Crystal & Space group & Case & Theory & Result \\
\hline
Ag$_2$GaAlTe$_4$ & I$\bar{4}$ & - & G0W0 with spin-orbit coupling & calculated VBM–CBM gap 1.6 eV \\
TiPd$_2$Cu & I4/mmm & (112)-oriented surface & r²SCAN & electron work function 4.6 eV \\